* gas-phase reaction CHCl3 → CCl3 + H: PBE0-D3(BJ) C-H distance to the leaving ligand in the reactant 1.084 Å, total Wiberg-Mayer bond order to the leaving ligand 0.90, relaxed force constant of the bond that breaks 553 N/m, Bader charge on the leaving ligand in the reactant 0.13 e, electronic dissociation energy to unrelaxed fragments 419 kJ/mol